DFT results

compound & space group & system & functional & result \\
\hline
CsLiSO$_{4}$ & Pnma, no. 62 & - & HSE & ε$_{inf}$ 2.29; refractive index n 1.51; optical birefringence 0.005; reflectance in the transparent region below the gap 0.042; α$_{e}$ 8.13 Å³ per formula unit \\
GeSbF$_{5}$ & P1, no. 1 & - & r2SCAN+rVV10 & mean on-site interatomic force constant (IFC) for Ge 201 N/m; mean on-site interatomic force constant (IFC) for Sb 309 N/m; mean on-site interatomic force constant (IFC) for F 104 N/m \\
Ag$_{2}$SiSe$_{3}$ & Cmc2$_{1}$, no. 36 & conduction-band electrons & r2SCAN + SOC & max. power factor/τ (T = 300 K) 1.7 ×10¹⁰ W/(m K² s); max. power factor/τ (T = 600 K) 4.5 ×10¹⁰ W/(m K² s); max. power factor/τ (T = 900 K) 8.0 ×10¹⁰ W/(m K² s) \\
YTe$_{3}$ & Cmcm, no. 63 & - & PBEsol + SOC & electrical resistivity at 300 K 18.0 μΩ-cm \\
YWGe$_{3}$ & P6$_{3}$/mmc, no. 194 & W 4f core level, reference: tungsten, in space group 229 & r²SCAN & Fermi-referenced E$_{B}$ 31.32 eV; XPS binding energy shift -0.08 eV; ΔBE (initial-state contribution) 0.27 eV; screening contribution to the core-level shift -0.35 eV \\
BaLaCuS$_{3}$ & Pnma, no. 62 & - & r²SCAN & rms displacement u$_{rms}$ of Cu along [100] at T = 298 K 0.111 Å; rms displacement of Cu along the b axis at 298 K 0.127 Å; root mean square atomic displacement (Cu, ∥ c, 298 K) 0.114 Å; rms displacement u$_{rms}$ of S along [100] at T = 298 K 0.090 Å; rms displacement of S along the b axis at 298 K 0.091 Å; root mean square atomic displacement (S, ∥ c, 298 K) 0.095 Å \\
Hf$_{7}$ZrO$_{16}$ & P$\bar{1}$, no. 2 & - & r²SCAN & strongest IR peak position 312 cm^-1; integrated IR intensity (strongest peak) 4532 km/mol; total infrared absorption intensity 25529 km/mol; maximum polar-mode LO frequency ω$_{LO}$ 804 cm^-1 \\
Cd$_{4}$BeTe$_{5}$ & I$\bar{4}$, no. 82 & conduction-band electrons & r2SCAN + SOC & thermopower at 600 K for a doping level of 1e+18 cm⁻³ -315 μV/K; thermopower at 600 K for a doping level of 1e+19 cm⁻³ -140 μV/K; thermopower at 600 K for a doping level of 1e+20 cm⁻³ -47 μV/K \\